YGa₂ (P6/mmm) by r2SCAN => highest mode slope 4.1 cm-1/GPa, highest mode Gruneisen parameter 1.17, least Gruneisen parameter of modes from 50 cm-1 1.17, bulk modulus 79 GPa
HfV₃O₉ (Cc) by r2SCAN+U and HSE06 => elastic constant (C44) 16.8 GPa, elastic constant (C55) 35.6 GPa, elastic constant (C66) 35.8 GPa, elastic constant (C15) -6.8 GPa, elastic constant (C25) 5.6 GPa, elastic constant (C35) 10.6 GPa
AgCu₂TaS₄ (P4̄2m) by r2SCAN => highest phonon frequency 414 cm-1, mean phonon frequency 198 cm-1, Debye temperature of the mean phonon frequency 380 K, widest phonon gap 124 cm-1, zero point energy 36.9 meV/atom, isochoric specific heat at 298 K 0.333 J/(g K)
NbSbO₄ (Pna2₁) by r2SCAN => strongest Raman line 592 cm-1, strongest Raman line percent of area 21, strongest Raman line efficiency 1500 ×10⁻⁹ per cm per sr, total Raman efficiency 7300 ×10⁻⁹ per cm per sr, mean electronic permittivity 5.63